hexagonal Mg2CoAl3 (P63/mmc) was studied in PET-OMat-S (machine-learned potential), where its volume equals 16.3 Å³/atom.
Within r2SCAN+D3(BJ), tetragonal K2CdGeSe4 (I-42m) is found to have a formation energy of -0.98 eV/atom.
trigonal MgCd3Hg2S6 (P3m1) was studied in PBEsol, where its hole mass (harmonic mean over directions) equals 0.213 m_e, its shear modulus (Hill average) equals 16.80 GPa, its Young's modulus (Hill average) equals 46.10 GPa, its elastic constant C11 equals 84.12 GPa and its elastic constant C12 equals 51.95 GPa.
BaSc2Zn2 (Cmmm) was studied in PET-OMat-S (machine-learned potential), where its shear modulus (Hill average) equals 12.72 GPa, its Young's modulus (Hill average) equals 32.71 GPa, its Poisson's ratio (Hill average) equals 0.285, its longitudinal speed of sound in a polycrystal equals 3.105 km/s, its transverse speed of sound in a polycrystal equals 1.701 km/s and its elastic Debye temperature equals 188.1 K.